Simulation summary

r2SCAN predicts that orthorhombic Sr2Ir2In (Immm, #71) has a CIE 1976 lightness of 75, an a* (CIELAB colour) of -1, a CIELAB b* (+ yellow, − blue) of 8 and a colour coordinate C* (CIELAB) of 8. r²SCAN+rVV10 predicts that K3AgAu2Cl9 (P-3m1) has a CIE 1976 lightness of 56, an a* (CIELAB colour) of 24, a CIELAB b* (+ yellow, − blue) of 63 and a colour coordinate C* (CIELAB) of 67. r2SCAN gives cubic TiRhIrCu (F-43m, #216) a CIE 1976 lightness of 79, an a* (CIELAB colour) of 6, a CIELAB b* (+ yellow, − blue) of -6 and a colour coordinate C* (CIELAB) of 8. r2SCAN predicts that hexagonal Zr4GaC2Bi (P-6m2, #187) has a CIE 1976 lightness of 76, an a* (CIELAB colour) of -3, a CIELAB b* (+ yellow, − blue) of 9 and a colour coordinate C* (CIELAB) of 10. r2SCAN gives orthorhombic Y2AgZn5 (Cmcm, #63) a CIE 1976 lightness of 82, an a* (CIELAB colour) of 3, a CIELAB b* (+ yellow, − blue) of 11 and a colour coordinate C* (CIELAB) of 11. r2SCAN predicts that rhombohedral Ba2Mg12Al5 (R-3m, #166) has a CIE 1976 lightness of 90, an a* (CIELAB colour) of -1, a CIELAB b* (+ yellow, − blue) of 0.00 and a colour coordinate C* (CIELAB) of 1. r2SCAN predicts that hexagonal YPt4Ga6 (P-6m2, #187) has a CIE 1976 lightness of 83, an a* (CIELAB colour) of -1, a CIELAB b* (+ yellow, − blue) of 13 and a colour coordinate C* (CIELAB) of 13. r2SCAN predicts that orthorhombic La2Ag5Al5 (Pmmm, #47) has a CIE 1976 lightness of 80, an a* (CIELAB colour) of 0.00, a CIELAB b* (+ yellow, − blue) of 0.00 and a colour coordinate C* (CIELAB) of 0.00.